Computed values

At the r2SCAN + SOC level, electron carriers in cubic ZrPt3 (remark: The undoped crystal's own electrons and holes change the coefficient by 10 μV/K or more up to 10²¹ per cm³ at 300 K, up to 10²¹ at 600 K and up to 10²¹ at 900 K, and the second set's often at heavier doping and lower temperature too. Those values hang on the overlap, and on giving electrons and holes the same relaxation time. HSE06 gives these bands no gap) shows a thermopower at 300 K for a doping level of 1e+18 cm⁻³ of -13 uV/K, a thermopower at 300 K for a doping level of 1e+19 cm⁻³ of -13 uV/K, a thermopower at 300 K for a doping level of 1e+20 cm⁻³ of -17 uV/K and a thermopower at 300 K for a doping level of 1e+21 cm⁻³ of -19 uV/K.

At the r2SCAN+rVV10 level, CaSO4·2H2O [C2/c] shows a highest lattice vibrational frequency of 3689 1/cm, a highest zone-center longitudinal optical phonon frequency of 3689 1/cm, an average phonon frequency of 863 1/cm, a Debye temperature from the first moment of the phonon density of states of 1656 K, a max. phononic bandgap width of 1795 1/cm and a zero-point vibrational energy of 160.5 meV per atom.

At the r2SCAN level, BaLu2O4 [Fd-3m] (at 300 K) shows a median free path ℓ of the phonons that carry heat of 85 nm, a median v_g of heat-carrying phonons of 2.3 km s⁻¹ and a thermal-conductivity-weighted median phonon lifetime of 29 ps.

According to HSE06 + SOC, ordered AlAs0.5P0.5 [P-4m2] has an undoped thermopower S at 900 K with relaxation time inversely proportional to the DOS of -950 uV/K.

According to HSE06 + SOC, holes in BaAgBiSe3 [P21/m] has a highest power factor normalised by the relaxation time at 300 K of 8.5 ×10¹⁰ W/(m K² s), a highest power factor normalised by the relaxation time at 600 K of 12 ×10¹⁰ W/(m K² s) and a highest power factor normalised by the relaxation time at 900 K of 15 ×10¹⁰ W/(m K² s).

According to r2SCAN, SmPS [Pnma] (at 600 K) has an a-axis κ_ph within one 100 nm crystallite of 2.5 W m-1 K-1, a lattice thermal conductivity κ_L of an individual 100 nm crystallite along the b axis of 3.3 W m-1 K-1 and a lattice thermal conductivity along the c axis within a single 100 nm grain of 1.2 W m-1 K-1.

At the r2SCAN + SOC level, electron carriers in elpasolite-type (NH4)2NaInF6 shows a highest power factor normalised by the relaxation time at 300 K of 3.1 ×10¹⁰ W/(m K² s), a highest power factor normalised by the relaxation time at 600 K of 8.6 ×10¹⁰ W/(m K² s) and a highest power factor normalised by the relaxation time at 900 K of 15 ×10¹⁰ W/(m K² s).

According to r2SCAN, Sr3RuO6 [R-3] (remark: without LO-TO splitting) has a maximum zone-center phonon frequency (no LO-TO splitting) of 684 1/cm.

According to HSE06 + SOC, holes in the valence band of costibite CoSbS [Pmn2_1] has a highest power factor normalised by the relaxation time at 300 K of 6.3 ×10¹⁰ W/(m K² s), a highest power factor normalised by the relaxation time at 600 K of 18 ×10¹⁰ W/(m K² s) and a highest power factor normalised by the relaxation time at 900 K of 30 ×10¹⁰ W/(m K² s).

According to r2SCAN, β-FeB [Pnma] (at 600 K) has a median free path ℓ of the phonons that carry heat of 25 nm, a median v_g of heat-carrying phonons of 3.8 km s⁻¹ and a thermal-conductivity-weighted median phonon lifetime of 7.1 ps.

At the r2SCAN level, Ag2ScInO4 [P-3m1] (at 600 K) shows a frequency at 50% cumulative lattice thermal conductivity for 100 nm grains of 109 1/cm and a frequency at 90% cumulative lattice thermal conductivity for 100 nm grains of 292 1/cm.

According to r2SCAN + SOC, electron carriers in ordered MgTe0.5Se0.5 [Cm] has a highest power factor normalised by the relaxation time at 300 K of 5.2 ×10¹⁰ W/(m K² s), a highest power factor normalised by the relaxation time at 600 K of 17 ×10¹⁰ W/(m K² s) and a highest power factor normalised by the relaxation time at 900 K of 32 ×10¹⁰ W/(m K² s).